Computed values

We ran r2SCAN+rVV10 with HSE06 band edges on a vertical GeBi₂Te₄/In2Se3-tet heterostructure of monolayers (remark: this method failed a lab check: barrier for holes) and found that its valence-band offset (bottom layer minus the top layer) is -0.187 eV.

When a vertical MgPSe₃/BiTeBr heterostructure of monolayers is calculated with r2SCAN+rVV10 with HSE06 band edges (remark: this method failed a lab check: barrier for holes), the valence-band offset (bottom layer minus the top layer) is -0.324 eV.

We ran r2SCAN+rVV10 with HSE06 band edges on a vertical PtSSe/BiTeCl heterostructure of monolayers (remark: this method failed a lab check: barrier for holes) and found that its valence-band offset (bottom layer minus the top layer) is -1.133 eV.

When a vertical WSi₂N₄/Bi₂Se₃ heterostructure of monolayers is calculated with r2SCAN+rVV10 with HSE06 band edges (remark: unreliable, as it has next to no gap; this method failed a lab check: barrier for holes), the valence-band offset (bottom layer minus the top layer) is -0.566 eV.